DFT results

α-quartz SiO2 (P3221), F on O's site next to a vacancy of Si, charge 0, spin 1/2, about C1 symmetry, nucleus: Si with 4 O at 1.61 to 1.62 Å, 3.29 Å from the atom with the most spin by DD-PBE0 on HSE06 geometries => net spin on the atom (in its Voronoi cell) -0.001 electrons
ferroelectric orthorhombic hafnium(IV) oxide, Si atom occupying a Hf lattice site (SiHf), charge -1, spin 1/2, about C1 symmetry, nucleus: O with 1 Si at 1.71 Å and 2 Hf at 2.11 to 2.23 Å, 1.71 Å from the atom with the most spin by r2SCAN on HSE06 geometries (remark: the electron may be partly the host's own) => quadrupole coupling eQVzz/h of ¹⁷O 3.17 MHz, net spin on the atom (in its Voronoi cell) 0.047 electrons
Au substituting for Si at the Σ5 (001) twist grain boundary in diamond-cubic Si, most stable site, charge 0, one solute atom per 1.48 nm² by r²SCAN => shortest Au-Si distance from the solute 2.43 Å, Bader charge of the Au solute -1.05 e, Hirshfeld magnetic moment of the Au solute 0.18 μB, Voronoi volume of the Au solute 21.9 Å³
clean (110) facet of Mo, TaCl5 adsorbed, 1.12 nm² surface unit cell by RPBE//r2SCAN+rVV10 (remark: not checked against measurements) => molecular adsorption energy (negative if bound) -2.33 eV
SiF2N(CH3)2* dissociation to SiFN(CH3)2* + F* on Si-terminated IrSi(011) (cell axes ordered b < a < c) by RPBE//rev-vdW-DF2 => activation barrier from the adsorbed reactant 0.75 eV
Mg_In-H complex near the amorphous Al2O3/bixbyite In2O3(001) interface, in bixbyite In2O3, 3.8 Å from interface 1 by HISS (remark: one site in one model; the passivant doesn't stay bonded at the defect; not checked against measurements) => binding energy (positive if bound) relative to a free H atom (Fermi level at the VBM of bixbyite In2O3) 5.60 eV
indium gallium zinc oxide (InGaZnO4) (No. 10), vacancy on the Ga sublattice paired with a Si atom occupying a Ga lattice site (VGa–SiGa), Ga/Zn row ordering, q = -2, point group C1 by PBEsol at r2SCAN's lattice => mean distance from Si to 2 O neighbours (for the defect's Si) 1.642 Å
the gas-phase ion-pair formation e⁻ + BBr → B⁺ + Br⁻ + e⁻ by CCSD(T)//ωB97X-D3(BJ) (remark: not checked against measurements) => thermochemical threshold energy at 0 K 9.29 eV
HNEtMe adsorbed on Ru(0001), with a full layer of H in fcc hollows, not dissociated, surface concentration 0.99E14 cm-2 by rev-vdW-DF2 (remark: not checked against measurements) => adsorption energy (negative if bound) -0.55 eV
a-Al2O3 with a surface OH coverage of 7.2 per nm², reaction [C3H7O]* + Mo(CO)6 → [C3H7O]Mo(CO)5* + CO at a full inhibitor layer of isopropanol (bound by iPrOH + OH* → C3H7O* + H2O; 3.6 per nm²), 1.11 nm² surface unit cell by ωB97M-V//r2SCAN+rVV10 (remark: not checked against measurements; one patch of a glass that a learned potential made; the slab has a lower form) => transition-state energy (relative to the separated reactants) 0.97 eV, activation barrier (from the adsorbed state) 1.55 eV, reaction energy (from the separated reactants to the adsorbed products) 0.74 eV, reaction energy (from the separated reactants to the separated products) 0.75 eV
Σ11(77-1)/(-5-57)[1-10] asymmetric tilt GB in fcc Ir by r²SCAN => radius of the largest interstitial hole, to the nearest nucleus 2.13 Å
process SnFCl3(g) + e⁻ → SnFCl2(g) + Cl⁺(g) + 2e⁻ by B2GP-PLYP-D3(BJ)//ωB97X-D3(BJ) (remark: not checked against measurements) => thermochemical threshold energy at 0 K 16.39 eV
In-Ga-O in the amorphous phase (In:Ga at. ratio 3:1), O atom (neighbours Ga at 1.92 Å (which has 5 O), In at 2.08 Å (5 O), In at 2.11 Å (5 O)), quenched structure 1, no defects, broadening of 1 eV, energy axis shifted so the ZnO peak matches experiment by LAK with a full core hole on r2SCAN geometries (remark: such values missed their lab check; a learned potential made the glass) => onset of the O K-edge absorption (where the cross-section reaches 0.25 Mb) 531.57 eV, centroid of the O K-edge absorption (over 528 to 548 eV) 538.30 eV, peak energy of the O K-edge absorption (1st of 4 peaks) 533.0 eV, peak energy of the O K-edge absorption (2nd of 4 peaks) 534.8 eV, peak energy of the O K-edge absorption (3rd of 4 peaks) 538.4 eV, peak energy of the O K-edge absorption (4th of 4 peaks) 540.6 eV
In-Ga-O in the amorphous phase (In:Ga at. ratio 2:1), Ga atom (bonded to 6 O at 1.90 to 2.14 Å), no defects, quench #2 by LAK on r2SCAN geometries (remark: such values missed their lab check; a learned potential made the glass) => quadrupole coupling C_Q of ⁷¹Ga 23.4 MHz
Mo3Al (No. 223) by r²SCAN => lattice constant a 4.952 Å [measured: a = 4.96 Å (cP8)]
reaction RuClBr2(g) + e⁻ → RuClBr⁺(g) + Br(g) + 2e⁻ by CCSD(T)//ωB97X-D3(BJ) (remark: not checked against measurements) => thermochemical threshold energy at 0 K 11.47 eV